Cr diffusion in bulk hcp Ru | DFT (PBEsol) (remark: the same calculation in r2SCAN missed its lab check) | migration barrier of the pair of substitutional Cr and a vacancy on Ru sites: 2.12 eV